CaNbO4 (space group P-1) by HSE06 hybrid DFT → calculated least direct gap 4.75 eV, calculated band gap with spin-orbit coupling 4.70 eV
Rb3Na3CaBr8 (space group No. 166) by r2SCAN+rVV10 → distance to the next valence band 0.00 eV
CaAsO2Br (space group No. 11) by r2SCAN meta-GGA → hole mass (at 5° from [101]) 0.97 m_e, hole mass (along b) 1.4 m_e, hole mass (at 2° from [10−1]) 1.8 m_e
Sc4CoCu2 (space group No. 65) by r2SCAN meta-GGA → quadrupole coupling size (Cu) 9.19 MHz, highest NQR line (Cu) 4.71 MHz
CsRbK2V2O7 (space group No. 12) by r2SCAN meta-GGA → energy above hull 37 meV/atom, cohesive energy 4.93 eV/atom, density 3.36 g/cm³
VSe2 (space group No. 187) by r2SCAN+rVV10 → nearest neighbours (V–Se) 2.49 Å
Ag2NiPdO4 (space group No. 10) by r2SCAN+U → electrons per atom (filled shells, Ag 4d) 9.7, band centre from the Fermi level (filled shells, Ag 4d) -4.06 eV, electrons per atom (filled shells, Ni 3d) 8.2, band centre from the Fermi level (filled shells, Ni 3d) -3.25 eV, electrons per atom (filled shells, Pd 4d) 7.9, band centre from the Fermi level (filled shells, Pd 4d) -4.80 eV
HfAuZn3 (space group No. 62) by r2SCAN meta-GGA → interband ε2 (0.5 eV) 85, interband ε2 (0.75 eV) 47, interband ε2 (1 eV) 42, interband ε2 (1.25 eV) 36, interband ε2 (1.5 eV) 31, interband ε2 (2 eV) 25